Calculated properties

Task: estimate the DFT-PBE result for the (010) surface of Ge1 Ni1 Pt1 Si1 (Pmc2$_{1}$) (film thickness 6.0 Å).
Answer: WF 4.74 eV

Q: What does PET-OMAD-S (machine-learned potential) give for C1 Ge3 (P3m1)?
A: The E$_{form}$ is 0.52 eV atom⁻¹.

Task: estimate the vdW-DF result for a Ti dopant on a Hf site in Hf1 Se2 Te2 Zr1 (P-3m1) (1 out of 4) (remark: doubtful: it includes the strain energy of another functional's geometry).
Answer: substitution energy E$_{sub}$ 0.41 eV

Task: estimate the DFT-PBEsol result for PdNi (R-3m) (remark: doubtful: the k-mesh, or the interpolation on it, may be too coarse).
Answer: net magnetic moment μ 0.51 μB/atom